Crystal  System  Theory  Remark  Result
a Si dangling bond (backed by two C and one N) with As in place of the Si near the interface of nitrided SiO2 on 4H-SiC(11-20)  0.7 Å into the 4H-SiC from interface 2  TASK  one site in one model; one charge is only metastable; the same calculation in HSE06 missed its lab check  thermodynamic transition level ε(+1/0) relative to the 4H-SiC valence band maximum -0.39 eV; thermodynamic transition level ε(0/-1) relative to the 4H-SiC valence band maximum 3.73 eV; thermodynamic transition level ε(0/-2) relative to the 4H-SiC valence band maximum 3.62 eV; thermodynamic transition level ε(-1/-2) relative to the 4H-SiC valence band maximum 3.50 eV
interstitial O near the interface of Al2O3 on 4H-SiC(0001)  5.0 Å into the 4H-SiC from interface 2, the C face, (000-1), of 4H-SiC against Al2O3, bonded to 1 C + 2 Si at charge +2, bonded to 3 Si at charge -2  HISS  one site in one model; involves a charge that breaks a bond of the interface's own; the same calculation in HSE06 missed its lab check  thermodynamic transition level ε(0/-1) relative to the 4H-SiC valence band maximum 2.74 eV; thermodynamic transition level ε(-1/-2) relative to the 4H-SiC valence band maximum 3.58 eV